Simulation summary

Formula  Space group  System  Functional  Remark  Result
baddeleyite-type hafnium oxide  -  As-on-Hf substitution, charge -2, spin 1/2, about C1 symmetry, nucleus: O with 2 Hf at 1.96 to 1.97 Å, 2.6 Å from the atom with the most spin  r2SCAN on HSE06 geometries  this charge is never the stable one; in a test radical the isotropic part was over 25% off the all-electron value  isotropic part of the ¹⁷O hyperfine tensor -33.5 MHz; ¹⁷O anisotropic HFCC A_aniso (A∥ = A_iso + 2A_aniso) -5.07 MHz
alpha-quartz silica  P3_221  Sc-on-Si substitution, charge 0, spin 1/2, about C1 symmetry, nucleus: O with 2 Si at 1.60 to 1.63 Å, 2.52 Å from the atom with the most spin  DD-PBE0 on HSE06 geometries  HSE06, which gave the structure, may spread the hole too far  isotropic part of the ¹⁷O hyperfine tensor -6.44 MHz; ¹⁷O anisotropic HFCC A_aniso (A∥ = A_iso + 2A_aniso) -12.0 MHz; ¹⁷O NQCC -5.37 MHz; spin-up minus spin-down electron count in the atom's Voronoi cell 0.060 electrons